Within transition-state theory on optB88-vdW//r²SCAN+rVV10 (no better than guessing on published processes), the initial uptake of HfCl4 after the inhibitor acetylacetone (enol) (100 Pa; a full layer wherever it stays) on adsorbate-free Cu(111) paired with beta-Si3N4(0001) having 6.0 OH and 6.0 NH per square nanometre (precursor pressure at the surface 10 Pa) (remark: r2SCAN+rVV10 missed its lab check on sticking probabilities; first steps on ideal surfaces, not a film's selectivity; the limits are for a further step that takes 1 s or no time; the slab has a lower form; this approach missed its lab check on selectivity; uptake on Cu(111) may be too high; uptake on hydroxylated Si3N4 may be too low) is found to have a lower limit of lg of the ratio of uptake rates, Cu(111) over hydroxylated Si3N4, at 150 °C of -8.1, a lower limit of lg of the ratio of uptake rates, Cu(111) over hydroxylated Si3N4, at 250 °C of -9.6, a lower limit of lg of the ratio of uptake rates, Cu(111) over hydroxylated Si3N4, at 350 °C of -4.6, a log₁₀ of uptake rate on Cu(111) over hydroxylated Si3N4 (upper limit, 150 °C) of 6.5, a log₁₀ of uptake rate on Cu(111) over hydroxylated Si3N4 (upper limit, 250 °C) of 6.2 and a log₁₀ of uptake rate on Cu(111) over hydroxylated Si3N4 (upper limit, 350 °C) of 6.0.